At the ωB97M-V/SMD//B3LYP-D4 with no outer waters level, the aqueous conversion of [Zr(C4H3O6)(OH)2(H2O)2]⁻ (distorted pentagonal bipyramidal, singlet, ligand bound by 1 alcohol O, 1 alcohol OH and 1 carboxyl O, protonated at coordinated alcohol O) to [Zr(C4H3O6)(OH)2(H2O)]⁻ (octahedral, singlet, ligand bound by 1 alcohol O and 2 carboxyl O, protonated at alcohol O) (balanced by liquid water; ligand, in any protonation state: L-tartrate) (remark: not checked against measurements) shows a ΔG⦵ at 25 °C of -19.4 kJ/mol.
At the r2SCAN+rVV10 level, a Ti atom (bonded to 4 N, and to N of the surface) of intact adsorbed Ti(NMe2)4 on clean (0001) surface of β-Si$_3$N$_4$ (θ = 0.67 nm⁻²) (remark: the surface is metastable, as it has a lower form; at best metastable, as a reacted form is lower) shows a min. Ti-N bond distance of 1.90 angstrom, a Ti-N bond length (max) of 2.17 angstrom, a length of the Ti-N bond to the substrate of 2.05 angstrom and a vertical distance above the highest heavy atom of the adsorbate-free surface of 2.0 angstrom.